| Compound | Space group | System | Functional | Work function φ [eV] |
|---|---|---|---|---|
| LaNi2Ge2 | I4/mmm | (112) surface, no spin | r2SCAN meta-GGA | 3.96 |